Computed values

monoclinic ZrO2 [P21/c], Si on Zr's site next to interstitial O, charge -1, spin 1/2, about C1 symmetry, nucleus: Zr with 8 O at 2.07 to 2.40 Å, 2.26 Å from the atom with the most spin by DFT-HSE06 (remark: this charge is never the stable one; the isotropic part lacks core polarization) -> b(⁹¹Zr) (axial hf coupling, A∥ = a + 2b) 0.38 MHz
cubic yttrium oxide, calcium on the yttrium site complexed with zirconium on the yttrium site, charge +1, spin 1/2, on the Y site with 6 O at a mean 2.28 Å and the Y site with 6 O at a mean 2.28 Å, about C1 symmetry, nucleus: Zr with 6 O at 2.07 to 2.22 Å, part of the defect, 5.59 Å from the atom with the most spin by PBEsol on HSE06 geometries (remark: the isotropic part lacks core polarization) -> b(⁹¹Zr) (axial hf coupling, A∥ = a + 2b) -0.03 MHz
HZO [No. 7], aluminum on the zirconium site complexed with nitrogen on the oxygen site, polar orthorhombic phase, Hf and Zr in alternate (001) planes, charge +1, spin 1/2, on the O site with 1 Hf and 2 Zr at a mean 2.11 Å, about C1 symmetry, nucleus: Zr with 7 O at 2.09 to 2.31 Å, 3.13 Å from the atom with the most spin by DFT-HSE06 (remark: the isotropic part lacks core polarization) -> b(⁹¹Zr) (axial hf coupling, A∥ = a + 2b) -2.35 MHz
bixbyite indium oxide [No. 206], zirconium on the indium site complexed with an indium-site vacancy, charge -1, spin 1/2, on the In site with 6 O at a mean 2.18 Å and the In site with 6 O at a mean 2.19 Å, about C1 symmetry, nucleus: Zr with 6 O at 1.97 to 2.26 Å, part of the defect, 5.37 Å from the atom with the most spin by DFT-HSE06 (remark: this charge is never the stable one; the isotropic part lacks core polarization) -> b(⁹¹Zr) (axial hf coupling, A∥ = a + 2b) -0.04 MHz